Computed values

- GeSi₇ in R3, no. 146, (0001) plane strained biaxially by -1.5%, remaining dimensions unchanged: DFT (PBEsol) total energy per atom referenced to zero strain 5.602 meV/atom, direction-averaged in-plane stress σip (positive for tension) -3.343 GPa